Simulation summary

compound & space group & case & theory & result \\
\hline
tetragonal ZrNb3Mn8(101) surface & P-4m2, No. 115 & - & r²SCAN & surface energy per unit area 2.16 J m⁻² \\
monoclinic CrRhS3 & P21/m, No. 11 & - & r2SCAN+rVV10 & largest site-resolved magnetic moment 2.60 Bohr magnetons; μ0M 0.00 T; energy by which FM order is favored over the best competing order -34.6 meV per magnetic atom \\
V2P & Amm2 & (021) surface & r²SCAN & surface energy per unit area 2.17 J m⁻² \\
Sr2Ca3O5 & P21/m & - & r²SCAN & ρ_calc 4.13 g/cm3; formation energy ΔEcp relative to the most competing phases 27 meV atom⁻¹; E_coh per atom 5.50 eV per atom \\